Compound & Space group & Case & Functional & E$_{f}$ [eV/atom] & experiment \\
\hline
NaBeBO3 & P-1 & - & r²SCAN & -2.60 & - \\
lead fluoride PbF$_{2}$ & P4/nmm, tetragonal & - & PBE0 & -2.36 & PbF2 (phase not stated): formation enthalpy -664 kJ/mol (298 K) \\
Tb2FeSi2 & C2/m & - & r²SCAN & -0.70 & - \\
cobalt uranium oxide Co$_{2}$UO$_{6}$ & P$\bar{3}$1m, trigonal & - & HSE & -2.11 & - \\
Li4Au3I13 & P23 & - & GGA-PBE & -0.49 & - \\
O4N3H9S2 & P1 & - & PBE+D3 & -0.64 & - \\
lutetium hafnium tantalum oxide LuHfTaO$_{6}$ & P2/c, monoclinic & - & r²SCAN & -3.58 & - \\
sodium chromium oxide Na$_{2}$CrO$_{4}$ & Cmcm, orthorhombic & - & r²SCAN & -2.06 & formation enthalpy -1329 kJ/mol (orthorhombic, 298 K) \\
Ti3Te & Pm-3n & - & GGA-PBE & -0.33 & - \\
lanthanum gallium germanide LaGa$_{2}$Ge$_{2}$ & R$\bar{3}$m, rhombohedral & no spin & r²SCAN & -0.50 & - \\
K2NiPdF6 & I4/m & - & GGA-PBE & -2.02 & - \\
Mn-Ir-Pt compound Mn$_{2}$IrPt & P4/mmm, tetragonal & - & r²SCAN & -0.57 & - \\
K$_{2}$Al$_{2}$As$_{2}$O$_{7}$ & P$\bar{3}$m1, trigonal & - & r²SCAN+rVV10 & -2.36 & - \\
titanium beryllium silicide TiBe$_{2}$Si$_{2}$ & P4/mmm, tetragonal & - & r²SCAN & 0.00 & - \\
CeNiAl & P-62m & - & r²SCAN & -0.55 & - \\
SrOsSiO$_{5}$ & C2/c, monoclinic & - & r²SCAN & -2.39 & - \\
scandium tungsten oxide ScWO$_{4}$ & C2/m, monoclinic & - & r²SCAN & -2.90 & - \\
LaY2GaO6 & P21 & - & r²SCAN & -3.40 & - \\
rubidium cobalt chromium sulfide Rb$_{2}$CoCrS$_{4}$ & C2/m, monoclinic & - & r²SCAN+rVV10 & -1.00 & - \\
tungsten molybdenum carbide WMoC & Pca2$_{1}$, orthorhombic & - & r²SCAN & -0.08 & - \\
thallium copper nickel chloride Tl$_{2}$CuNiCl$_{6}$ & Cmmm, orthorhombic & - & r²SCAN & -1.00 & - \\
CsBiP$_{2}$S$_{6}$ & Pc, monoclinic & - & r²SCAN+rVV10 & -0.60 & - \\
manganese ruthenium fluoride MnRuF$_{6}$ & R$\bar{3}$, rhombohedral & - & r²SCAN & -2.36 & - \\
HfOsSi & Ama2 & - & r²SCAN & -0.89 & - \\
sodium lithium gold sulfide Na$_{2}$Li$_{3}$AuS$_{3}$ & Cccm, orthorhombic & - & r²SCAN & -1.20 & - \\
Sc-Re-Os compound Sc$_{2}$Re$_{3}$Os & P6$_{3}$/mmc, hexagonal & - & r²SCAN & -0.40 & - \\
gold scandium oxide AuScO$_{2}$ & P6$_{3}$/mmc, hexagonal & - & GGA-PBEsol & -2.26 & - \\
anatase-type SnO$_{2}$ & I4$_{1}$/amd, tetragonal & - & HSE & -1.62 & SnO2 (rutile, P42/mnm): formation enthalpy -138.8 kcal/mol \\
Cs$_{2}$InBSe$_{6}$ & P1, triclinic & - & r²SCAN+rVV10 & -0.78 & - \\
magnesium manganese technetium oxide MgMnTc$_{2}$O$_{6}$ & R3, rhombohedral & - & r²SCAN+U & -2.06 & - \\
SnBr4 & P21/c & - & r²SCAN+rVV10 & -0.74 & formation enthalpy -377.4 kJ/mol (monoclinic) \\
lithium gadolinium oxide LiGdO$_{2}$ & Pnma, orthorhombic & - & r²SCAN & -3.06 & - \\